Computed values

the reaction Rh(acac)(cod)* + O* → Rh(CH3C(O)CHC(CH2)O)(cod)* + OH* on Rh(100), acac: acetylacetonate, cod: 1,5-cyclooctadiene / harmonic transition-state theory on RPBE//rev-vdW-DF2 / 200 °C forward rate constant per site at unit coverages, log10(k/s⁻¹): 2.8 / 300 °C forward rate constant per site at unit coverages, log10(k/s⁻¹): 4.4 / 400 °C forward rate constant per site at unit coverages, log10(k/s⁻¹): 5.6
GaN(0001) with 75% of the surface Ga atoms terminated by NH$_2$ and 25% by NH$_3$, after adsorption of 5.7 HF/nm², cell area 1.05 nm² / r2SCAN+rVV10 (remark: the polar slab has an unscreened field) / mean Bader charge before the modification, lifted surface N bonded to 1 H of the added atoms: -1.31 e / mean Bader charge of lifted surface N bonded to 1 H from the added atoms, after modification: -1.12 e
reaction Ni(Me-amd)2* → Ni(Me-amd)* + Me-amd* on Ni/Si-terminated NiSi(111) precovered with 5.2 Cl per nm², 1.54 nm² cell, Me-amd: N,N'-dimethylacetamidinate / rev-vdW-DF2 (remark: this method missed its lab check on clean surfaces' barriers; the saddle has no imaginary mode on a rigid slab; the surface itself rearranges; the layer rearranges into a higher form than its reference, and a lower one may exist; the search may have missed a lower arrangement of the layer) / apparent activation energy relative to the gas-phase reactant: -3.80 eV / change in transition-state energy from the clean surface, with both energies relative to the gas: 0.87 eV
low-density a-InGaZnO$_4$ (ρ = 5.24 g/cm³), In atom (neighbours O at 2.00, 2.06, 2.07 and 2.14 Å; nearest metal Zn at 3.34 Å; 2.29 Å from the defect) at an O vacancy (charge +2; the missing O was bonded to 1 In, 1 Ga and 1 Zn; nearest metals Zn at 1.8 Å, In at 2.3 Å, Ga at 2.5 Å, Ga at 3.5 Å and In at 4.0 Å) / r²SCAN (remark: such values missed their lab check, which had only other elements; a learned potential made the glass; includes a lasting rearrangement of the glass; the sign means little, as η is near 1) / C_Q(¹¹⁵In): -263 MHz / quadrupolar asymmetry: 0.96
α-Al$_2$O$_3$, pair made of substitutional Ge on the Al site and substitutional Cl on the O site, charge +1, spin 1/2, about C1 symmetry, nucleus: O with 3 Al at 1.85 to 2.01 Å and 1 Ge at 2.18 Å, 2.18 Å from the atom with the most spin / HSE06 (remark: this charge is never the stable one) / ¹⁷O principal hyperfine coupling constant (smallest in magnitude): -40.3 MHz / intermediate-magnitude principal value of the ¹⁷O hyperfine tensor: -40.4 MHz / principal component of A(¹⁷O) with the largest absolute value: -76.6 MHz / core-polarization contribution to the ¹⁷O isotropic hyperfine coupling constant: 9.25 MHz
reaction N$_2$H$_4$* → 2 NH$_2$* on Ir(111) precovered with 1.2 (EtCp) per nm², A = 1.61 nm² / r2SCAN+rVV10//rev-vdW-DF2 (remark: the same calculation in rev-vdW-DF2 missed its lab check on clean surfaces' barriers; the clean surface's cell may differ in width) / change in transition-state energy from the clean surface, with both energies relative to the gas: 0.48 eV
splitting of surface-bound SiCl$_4$ into adsorbed SiCl$_3$ and one chlorine adatom on the silicon-terminated (110) face of Mo$_3$Si precovered with 8.9 oxygen atoms per square nanometer, A = 1.35 nm² / RPBE//rev-vdW-DF2 (remark: the layer has a lower arrangement that the search missed; the layer rearranges into a higher form than its reference, and a lower one may exist; the clean surface's value is doubtful) / change in transition-state energy from the clean surface, with both energies relative to the gas: 1.01 eV
OH-terminated α-cristobalite SiO$_2$(101) with 4.9 single Si-OH groups per nm², band of the C-C stretch of CH bonded to two C and Hf (mixed with the bend of CH bonded to two C and Hf; C-C stretch of CH3 bonded to C; the highest in wavenumber of 3 such; 2 modes per cell) at the reacting site after the step O-H* + Hf(MeCp)2Me(OMe) → O-Hf(MeCp)2Me* + MeOH, simulation cell of 1.6 nm² / rev-vdW-DF2 (remark: the product may have lower forms) / d$_{avg}$ of the bonds involved in the stretching mode: 1.423 Å
amorphous ternary oxide containing gallium and zinc in a mole ratio of 1 to 1, Ga atom (bonded to 5 O; to 4 O without the defect; 2.64 Å from the defect) at interstitial H (charge -1; as a hydroxyl; nearest metals Zn at 2.5 Å, Ga at 2.6 Å, Ga at 2.6 Å, Zn at 2.7 Å and Zn at 2.9 Å) / LAK on r2SCAN geometries (remark: such values missed their lab check; a learned potential made the glass; metals trap two of the electrons) / ⁷¹Ga quadrupolar coupling constant C_Q: -9.6 MHz
monoclinic HfO$_2$, pair made of substitutional S on the O site and substitutional N on the O site, charge state +1, 3-fold coordinated O site, C1 symmetry / r²SCAN / N–S bond length at the defect: 1.723 Å / total spin moment m$_{spin}$: 0 μ_B
gaseous InMe(Me-amd), name: (N,N'-dimethylacetamidinato)(methyl)indium / binary-encounter-Bethe (BEB) theory on G0W0 levels//ωB97X-D3(BJ) (remark: this method missed its lab check) / maximum of the total ionization cross section σ$_{ion}$(E) for electron collisions: 24.3 Å²
Sb$_2$Te$_3$, Sb recoil, tetradymite, 6 Te neighbours, 140 atoms, 0 K, r2SCAN+rVV10 lattice, kick direction [-0.84 1 -0.16 -0.28], 14° off the nearest bond, impact parameter 0.8 Å at the Te atom 3.1 Å downstream, one simulation after a 10.9 eV kick / r2SCAN molecular dynamics (remark: an atom ends near the limit at which its site counts as vacant) / number of antimony vacancies remaining: 1 / number of tellurium vacancies remaining: 0.00
bare (001) surface of C54-TiSi$_2$, O atom (bonded to Mo, and to Ti of the surface) of intact adsorbed MoOCl4, surface concentration Γ = 0.64 nm⁻² / r2SCAN on r2SCAN+rVV10 geometries (remark: the thin slab distorts; the surface is metastable, as it has a lower form; partly dissociated, with a bond stretched by over 18%; at best metastable, as a reacted form is lower) / Bader atomic charge q(O) in the electronic ground state: -1.00 e / Bader atomic charge q(O) in the core-hole final state, hole charge counted: -0.70 e / adsorbate's uptake of Bader electrons in response to core ionisation (overstates the charge transfer): 0.82
an O vacancy near the interface of SiO2 on the polar faces of GaN, 6.1 Å into the amorphous SiO2 from interface 1, the Ga face, (0001), of GaN against SiO2, total charge 0, reaction: Si-Si + a free H atom → Si• + H-Si, or a bridge of H / HISS (remark: one path at one site in one model; not checked against measurements) / activation energy for the reverse reaction, E$_a$,r: 2.25 eV
clean β-Ga$_2$O$_3$(010) surface, top Ga atom (originally bonded to 3 O) carrying 3 Cl and 1 en (the surface has 3 H on its O atoms; en = ethylenediamine), cell area 1.37 nm² / r2SCAN+rVV10 (remark: a state may be metastable; the surface is metastable, as it has a lower form) / Ga Bader charge: 1.83 e / total Bader charge on the ligands: -1.70 e / outward displacement Δz of the gallium atom: 1.88 Å / bond length from the Ga atom to its nearest bonded surface atom: 1.91 Å / remaining back-bond count of the Ga atom to the surface: 2
isolated Al adatom on Re(0001) / transition-state theory on RPBE with r2SCAN+rVV10's prefactor (remark: the same calculation in r2SCAN+rVV10 missed its lab check on barriers) / hopping rate per path in the easiest direction at 25 °C: 9.9e+08 s⁻¹ / hopping rate per path in the easiest direction at 100 °C: 5.3e+09 s⁻¹ / hopping rate per path in the easiest direction at 250 °C: 3.6e+10 s⁻¹ / hopping rate per path in the easiest direction at 400 °C: 1e+11 s⁻¹
aqueous-phase Si–Sb bond cleavage of SiF$_3$–SbH$_2$ by the OH⁻ anion (cluster model of Si doped with Sb), 3 extra explicit H2O, [etchant] = 1 M, associative pathway / ωB97M-V/C-PCM//B3LYP-D4 (remark: this method missed its lab check) / G$_{rel}$ of the reactant complex (RC) at 25 °C, with the infinitely separated reactants set to zero: 44.3 kJ mol⁻¹ / Gibbs energy change from the separated reactants to the first intermediate (adduct) at 25 °C: -77.1 kJ mol⁻¹ / ΔG of TS2 vs. separated reactants (Si–Sb cleavage, 25 °C): -57.2 kJ mol⁻¹ / Gibbs free energy of the second intermediate (bond cleaved, new group on the central atom) relative to the separated reactants at 25 °C: -77.8 kJ mol⁻¹ / INT3 free energy at 25 °C referenced to infinitely separated reactants (after bond scission, with a new group on the reaction center): -59.4 kJ mol⁻¹ / TS4 Gibbs energy ΔG referenced to the separate reactants at 25 °C (transfer of hydrogen): -49.4 kJ mol⁻¹
glassy AlOF, ligand transfer F* + GaCl3 → Cl* + GaFCl2, which hands Cl to a top Al atom (originally bonded to 4 F and 2 O), cell area 1.39 nm² / RPBE//r2SCAN+rVV10 (remark: not checked against measurements; one site of one small amorphous model; the starting site has a lower form) / binding energy of the reactant on the surface before reaction (negative if bound): -0.27 eV / reaction energy from the separated reactants to the separated products: 0.76 eV
a C dangling bond (backed by three Si, a C adatom over a second-layer C) with added OH near the interface of SiO2 on the polar faces of 4H-SiC, 0.4 Å into the amorphous SiO2 from interface 1, the Si face, (0001), of 4H-SiC against SiO2 / r²SCAN (remark: one site in one model; the site was built around H, so may be tight; a lower structure may be missing; its depth differs with its charge; not checked against measurements) / passivation reaction energy (negative if exothermic) exchanging atoms with O2 molecules and H2 molecules (Fermi level at mid-gap of 4H-SiC): -2.96 eV / passivation ΔE (exothermic negative) for reaction with H$_2$O giving off 1/2 H$_2$, Fermi level at gap center of 4H-SiC: -0.48 eV
antipolar Pbca phase of HfO$_2$ with In substituted on 6.25% of the cation sites and 1.56% of the O sites vacant for charge compensation, Hf$_{30}$In$_2$O$_{63}$ SQS supercell, one configuration, matched to the polar phase's (001) plane at 0% biaxial strain, own lowest-energy orientation / LDA (remark: not checked against measurements) / computed band gap E$_g$ (counting any defect levels): 3.70 eV
NiAl (Pm-3m), Zr diffusion by exchange with a vacancy, initial configuration Zr on Ni site plus V(Ni), ground-state pair has Zr shifted to the Al site / r²SCAN (remark: not checked against measurements; an upper bound; activation energies built on it missed their lab check) / E$_m$ (3D): 2.72 eV / highest transition-state energy among the impurity hops, referenced to the ground-state impurity–vacancy complex: 0.97 eV
RuSi (Pm-3m), Ar interstitial defect, Ar occupying the site of a dislodged Si atom, at 1 bar Ar partial pressure, if no compound precipitates / PBEsol on rescaled r2SCAN geometries (remark: not checked against measurements; the small cell strains the interstitial, raising its energy) / log10 of the equilibrium concentration of dissolved Ar in atoms per host atom at 100 °C: -184.4 / log10 of the equilibrium concentration of dissolved Ar in atoms per host atom at 400 °C: -104.9 / log10 of the equilibrium concentration of dissolved Ar in atoms per host atom at 800 °C: -68.0
the transition state of the gas-phase protolysis Rh(C2H4)2Cp + CH3CH2OH → Rh(CH3CH2O)(C2H4)2 + CpH, singlet path / ωB97X-D3(BJ) / forming H–C bond length: 1.23 Å / Mayer bond order of the forming H-C bond: 0.67
Ti$_2$AlC (P6$_3$/mmc), substitutional Y on the Al site / optB86b-vdW on r2SCAN geometries (remark: not checked against measurements) / solution energy of Y relative to bulk Y and bulk Al: 1.45 eV
Si-substituted GaSb (F-43m, 1.56% Si occupancy on the Sb site, 2.7×10²⁰ cm⁻³), regular array of uncharged dopant atoms, r2SCAN+rVV10-optimized cell of the undoped host, spin-orbit effects omitted / LAK on r2SCAN geometries (remark: not checked against measurements) / VBM position above E$_F$ in the charged, jellium-compensated undoped cell with the same hole count: 0.164 eV
Hf$_{0.75}$Zr$_{0.25}$O$_2$:Si (Pca2₁, Si on 3.12% of cation sites), relaxed lattice parameters and positions (zero stress), one Hf$_{23}$Zr$_8$SiO$_{64}$ SQS, no configurational averaging / r²SCAN (remark: not checked against measurements) / ⟨ε$_∞$⟩: 4.75
Si-terminated bare CoSi$_2$(111) surface (outermost trilayer Si-Co-Si), O atom (bonded to C and Ti, and to Si of the surface; one of 3 alike) of intact adsorbed Ti(OMe)4, surface concentration Γ = 0.91 nm⁻² / r2SCAN on r2SCAN+rVV10 geometries / Bader atomic charge q(O) in the electronic ground state: -1.36 e / Bader atomic charge q(O) in the core-hole final state, hole charge counted: -0.84 e / adsorbate's uptake of Bader electrons in response to core ionisation (overstates the charge transfer): 0.52
amorphous phase of Ru$_{45}$Mo$_{30}$N$_{25}$, formed by rapid cooling of the melt / r2SCAN on PBEsol geometries (remark: a learned potential made the glass) / density of states at the Fermi level: 0.65 states/(eV atom)
Pt (Fm-3m), He interstitial at the (1/2)⟨110⟩ dislocation of 60° character, 1/2⟨110⟩(111) slip system, dislocation line along ⟨110⟩, one defect every 8.3 Å along the dislocation / PBEsol / nearest-neighbor distance of He at the dislocation core: 2.05 Å / Löwdin atomic charge of He at the dislocation core: 0.05 e / core-centre distance of the minimum-energy site: 2.5 Å / excess Voronoi cell volume at its preferred segregation site in the solute-free core: 4.7 %
cubic CdTe, pair made of a Cd-site vacancy and substitutional F on the Te site, charge +1, Cs symmetry, local vibrational mode: the 2nd highest of 2 found about its light atoms / PBEsol at r2SCAN's lattice (remark: the structure may be metastable in r2SCAN) / harmonic vibrational frequency (64-site supercell, single k-point): 194 cm-1
Ta3N5 (Cmcm), Ce on Ta's site, on the 4c site with 6 N neighbours at a mean 2.08 Å, with the pure elements as reservoirs / r2SCAN with HSE06 band edges (remark: not checked against measurements) / defect formation energy E^f for a mid-gap Fermi level: 0.81 eV / stable charge state q at midgap E$_F$: -1 e
OH on GaAs(100) (2×2) with As dimers each bearing a single H, coverage 0.78 per nm², reacted: OH2 (with H from the surface, unbound) / RPBE-D3//r2SCAN+rVV10 (remark: not checked against measurements; other products may be lower) / reactive adsorption energy relative to the gas-phase molecule (negative = exothermic): -2.50 eV